Computed values

| compound | space group | theory | elastic Debye temperature [K] | experiment |
|---|---|---|---|---|
| TiCu2Al | P4mm, #99 | DFT-PBE | 364.5 | - |
| Hf2NbZr2N5 | C2/m, #12 | SevenNet-0 (machine-learned potential) | 456.8 | - |
| SnPbGe2Se4 | P4/mmm, #123 | DFT-PBEsol | 268.8 | - |
| ordered CaZn0.5Cd0.5O2 | P-42m, #111 | MACE-MPA-0 (machine-learned potential) | 302.9 | - |
| MgCd3Zn2O6 | P3m1, #156 | MACE-MPA-0 (machine-learned potential) | 388.9 | - |
| CuAu-ordered In0.5Ga0.5Sb | - | PET-OMAD-S (machine-learned potential) | 211.2 | - |
| ordered Mg0.8Cd0.2S | R3m, #160 | DFT-PBE | 317.4 | - |
| ordered Na0.5Li0.5Ta0.5Nb0.5O3 | R3, #146 | MACE-MPA-0 (machine-learned potential) | 458.6 | - |
| pseudobrookite-type Al2TiO5 | - | DFT-r2SCAN | 813.3 | - |
| MgY2NiCu | Cmmm | PET-OMat-S (machine-learned potential) | 269.8 | - |
| Sc2Au2SnGe | P-4m2 | PET-OMat-S (machine-learned potential) | 249.7 | - |
| MgSiO3 | Ibam | SevenNet-0 (machine-learned potential) | 518.9 | MgSiO3 (enstatite, Pbca): Debye temperature 731 K (298 K, from elastic constants, from room-temperature elastic moduli) |
| Li4SiO4 | Cmcm | MACE-MPA-0 (machine-learned potential) | 750.4 | - |
| SnSi5 | Imm2, #44 | PET-OMat-S (machine-learned potential) | 457.3 | - |
| RuGeO4 | Cmmm, #65 | DFT-PBEsol | 634.7 | - |
| ordered Zn0.75Cd0.25S | P-43m, #215 | Stillinger-Weber (force field) | 347.4 | - |
| BaSr2Ti3O9 | P-3m1, #164 | DFT-PBE | 638.1 | - |
| LaYRu6B4 | P6/mmm, #191 | MACE-MPA-0 (machine-learned potential) | 384.5 | - |
| GeSi5 | C2/m | GFN1-xTB (tight binding) | 482.0 | - |
| SnPb3Te4 | Pm-3m | SevenNet-l3i5 (machine-learned potential) | 173.2 | - |
| ordered Sn0.5GeSi3.5C | Cm, #8 | PET-OMat-S (machine-learned potential) | 487.6 | - |
| ordered MgSn0.5Ge0.5N2 | Pc, #7 | PET-OMat-S (machine-learned potential) | 552.9 | - |
| In2GaPAs2 | Cm, #8 | DFT-PBEsol | 283.2 | - |
| ordered In0.5Al0.5ScO3 | R3, #146 | SevenNet-l3i5 (machine-learned potential) | 605.2 | - |
| ordered Sc0.5In0.25Al0.25N | R-3m, #166 | DFT-PBEsol | 708.8 | - |
| CsTlTiF6 | P3m1 | PET-MAD-S 1.6 (machine-learned potential) | 197.1 | - |
| ordered Mg0.5Cd0.25Zn0.25O | P3m1, #156 | DFT-r2SCAN | 401.4 | - |
| ordered CdS0.25Te0.75 | Pmm2, #25 | PET-OMat-S+D3(BJ) (machine-learned potential) | 161.7 | - |
| Cs2PbCdBr3Cl3 | Pmmm, #47 | SevenNet-0 (machine-learned potential) | 144.8 | - |
| Pb2Si4C5Ge | Cm, #8 | PET-OMAD-S (machine-learned potential) | 301.9 | - |
| Cu2GaBSe4 | I-4, #82 | DFT-PBEsol | 321.2 | - |
| Hf2V2TiN5 | Immm, #71 | PET-OMat-S (machine-learned potential) | 579.0 | - |